Computed values

added Ru atom in a-WO3, q = +4, ensemble mean over amorphous models, lowest-energy site in each by r2SCAN (remark: this method missed its lab check; a learned potential made the glass) -> NN distance around Ru 1.78 angstrom
amorphous In-Ga-Zn-O (In:Ga:Zn = 1:3:6), Ga atom (bonded to 4 O; 3.72 Å from the defect) at an O vacancy with one H 2.9 Å away (charge -1; as H on metal; the missing O was bonded to 1 Ga and 3 Zn; the metals nearest to the vacant site are Zn at 1.7 Å, Ga at 1.7 Å, Zn at 1.7 Å, Zn at 2.6 Å and Zn at 2.9 Å) by r2SCAN (remark: such values missed their lab check; a learned potential made the glass; metals trap two of the electrons, and in HSE06 such forms are almost never as stable as charge +1) -> ⁷¹Ga quadrupolar coupling constant C_Q 16.4 MHz, quadrupolar asymmetry 0.28